DFT results

* a 4-atom Mg cluster on bare NiSi(010), in the setting Pnma, whose b is the shortest axis, lowest flat-lying form: r2SCAN+rVV10 (remark: the thin slab distorts; the surface is metastable, as it has a lower form) shortest Mg-Mg internuclear distance in the cluster 3.22 Å, d_min to surface Ni 2.45 Å, net Bader charge of the cluster 5.57 e, total Hirshfeld spin moment of the cluster 0.0 Bohr magnetons, adhesion energy relative to the free cluster frozen in its supported geometry (positive = bound) 9.51 eV